DFT results

formula & system & functional & remark & result \\
\hline
amorphous Al2O3 surface bearing 7.2 OH groups per nm² & reaction O-H* + WCl5 → O-WCl4* + HCl at a full inhibitor layer of acetylacetone (enol) (bound by Hacac + OH* → C5H7O2* + H2O; 3.6 per nm²), 1.11 nm² supercell & HSE06-D3(BJ)//r²SCAN+rVV10 & not checked against measurements; a surface atom is drawn up, over an unknown barrier; an unconfirmed saddle; one patch of a glass that a learned potential made; the slab has a lower form & TS energy relative to separated reactants 0.96 eV; activation energy from the adsorbed state 1.70 eV; increase in TS energy caused by the inhibitor, relative to the uninhibited surface, each at its best site 2.50 eV \\
the reaction CNH* → CN* + H* on Al-terminated RuAl(100) & - & rev-vdW-DF2 & this method missed its lab check; a much lower path may exist & activation barrier relative to the adsorbed reactant 1.39 eV \\
pristine (0001) facet of β-phase Si3N4 & surface Si atom (bonded to 4 N; 1.6 Å below the surface's top heavy atom; one of 9 alike) & HSE06 ΔSCF on r²SCAN+rVV10 geometries & its lab check passed, but had no case like this; the surface is metastable, as it has a lower form & Si 2p3/2 core ionization energy (vacuum-level reference, calibrated using one measured peak) 106.64 eV \\
a shorted capacitor of tetragonal (P4mm) PbTiO3 (001) between Pt(001) electrodes & 9 cation planes thick, ending in PbO, fcc Pt strained to fit the film, abrupt single-domain model & LDA on r²SCAN+rVV10 geometries & the same calculation in HSE06 missed its lab check; the film is so thin that its interfaces distort its middle & EC − EF at the interface that the polarisation points away from 1.00 eV; electron SBH at the interface on the head side of the polarization vector 0.73 eV; Φp (P pointing away from the interface) 0.62 eV; hole Schottky barrier height with polarization pointing toward the interface 0.89 eV \\
adsorbed cyclo[CH(SiH)CHCHCHCH] on the Ni-terminated δ-Ni2Si(100) surface (axes b < a < c) & - & rev-vdW-DF2 & - & shortest adsorbate-to-substrate Si–Ni bond distance 2.27 Å; shortest bond from adsorbate Si to surface Si 2.65 Å; shortest adsorbate-to-substrate H–Ni bond distance 1.58 Å; shortest adsorbate-to-substrate C–Ni bond distance 2.09 Å; Si-H bond length of the adsorbed species 1.76 Å; Si-C bond length of the adsorbed species 1.95 Å \\
gas-phase reaction Al(N(CH3)2)2(CH3) → Al(N(CH3)2)2 + CH3 & - & CCSD(T)//PBE0-D3(BJ) & not checked against measurements & enthalpy of reaction at 298 K 350.4 kJ mol⁻¹ \\
the reaction CoCp2* → Co(cyclo[CCHCHCHCH])(Cp)* + H* on Al/Co-terminated CoAl(110) & - & RPBE//rev-vdW-DF2 & - & transition-state energy relative to the gas-phase reactant 0.20 eV \\
diffusion of the Al self-interstitial along the metastable form of the coincidence interface of NiAl(110) with N-terminated wurtzite AlN(000-1) & matched at 8:11 surface cells, rotated by 12.4°, AlN strained by 3.7% and -2.7% & r2SCAN & this method missed its lab check; an idealized interface; the defect's lowest form includes an antisite, and might come apart; a path might leave an antisite behind; may depend on the cell's width; the clean interface may be only metastable & migration barrier along [001] 3.12 eV; excess migration barrier over bulk for the easiest direction 1.22 eV; migration barrier in the easiest direction minus the bulk's, plus the segregation energy -4.46 eV \\
Si(001)/SiO2 system & Si dangling bond (backed by three Si, a centre of the Pb family) near the interface, Si side of interface 1, d = 1.0 Å & HISS & one site in one model; shallow levels aren't counted & q(EF = E_VBM), Si 0.00 e; stable charge state with the Fermi level at the conduction band minimum of Si -1 e \\
interstitial H in amorphous In-Ga oxide (In:Ga = 1:2) & mean over sites & DD-PBE0 + transition-state theory with r²SCAN prefactors & a learned potential made the glass; not checked against measurements; in r2SCAN it would probably ionise first at some sites; a larger cell would probably lower r2SCAN's barrier at most sites & base-10 logarithm of the transition-state-theory rate (per second) for metal-bound H to hydroxyl conversion over the lowest barrier, q = -1, 100 °C -3.4; base-10 logarithm of the transition-state-theory rate (per second) for metal-bound H to hydroxyl conversion over the lowest barrier, q = -1, 250 °C 1.3; base-10 logarithm of the transition-state-theory rate (per second) for metal-bound H to hydroxyl conversion over the lowest barrier, q = -1, 400 °C 4.1 \\
the gas-phase reaction PH2(SiMe3) → PH + SiHMe3 & - & CCSD(T)//PBE0-D3(BJ) & not checked against measurements & enthalpy of reaction at 298 K 235.3 kJ mol⁻¹ \\
amorphous SiO2 bearing 4.1 OH groups per square nanometer & C atom (in a molecule with no bond to the surface; bonded to H, 2 C and Hf; one of 5 alike) of intact adsorbed HfCp(NMe2)3, areal coverage of 0.69 per square nanometer & PBEsol ΔSCF on r²SCAN+rVV10 geometries & not checked against measurements; one small patch, and a learned potential made the glass; the surface is metastable, as it has a lower form; at best metastable, as a reacted form is lower & C 1s chemical shift ΔEb against C with H, 2 C and Hf neighbours in HfCp(NMe2)3 vapour 0.60 eV \\